## SiF₃I* -> SiF₂I* + F* on PtSi(011) with Si termination, in the b < a < c setting
harmonic transition-state theory on RPBE//rev-vdW-DF2 results
remark: further bonds break past the saddle; the reactant is unbound in this method, so this means little
log₁₀ of the forward rate constant kf (s⁻¹) at 200 °C: 2.2
log₁₀ of the forward rate constant kf (s⁻¹) at 300 °C: 4.1
log₁₀ of the forward rate constant kf (s⁻¹) at 400 °C: 5.4

## the aqueous oxidation of the Si-H bond of Si(SiH3)3-H (a cluster model of silicon) by HO2⁻, 3 further explicit waters, etchant at 1 mol/L, multistep oxidation
ωB97M-V/SMD//B3LYP-D4 results
remark: this method missed its lab check; probably too high, as this functional overestimates saddles with a long O-O bond
contribution of the gas-phase electronic energy to Δ‡G at T = 25 °C: -39.9 kJ/mol
continuum solvation correction ΔΔG_solv to the free-energy barrier at 25 °C: 79.6 kJ/mol
ΔZPVE term in ΔG‡ (25 °C): -0.2 kJ/mol
thermal enthalpy contribution to the Gibbs free energy of activation at 25 °C: 2.1 kJ/mol
entropic contribution (−TΔS‡) to the Gibbs free energy of activation at 25 °C: 49.3 kJ/mol